Computed values

Formula	Space group	System	Functional	Remark	Electron effective mass [electron masses]
InGa2AlO6	R3	(0001)-plane biaxial strain: -2.4%	DFT-PBEsol	-	0.26
GaSe (gallium selenide)	-	two-dimensional structure	DFT-PBE	-	0.15
Mo2S3Se	P3m1	-	DFT (LDA)	-	0.53
Ca2WMoO8	C2	(010)-plane biaxial strain: +1%	DFT-PBE	doubtful	4.69
Hf2ZrTiO8	P2	+0.8% axial strain in the [001] direction	DFT-PBEsol	-	0.83
rhodochrosite (manganese carbonate)	R-3c	-	DFT-PBE	-	1.70
Ge2SbScSe5	P3m1	-	vdW-DF-C09	-	0.61
SnGeSe4	I-4	-	WC	doubtful: it relaxed to a cell whose proportions differ from the given one's by over 8%	0.17